Computed values

rev-vdW-DF2 gives O2 on an otherwise clean Pt(111) surface (non-dissociative adsorption, θ = 0.94 nm⁻²) a shortest bond from adsorbate O to surface Pt of 2.01 Å.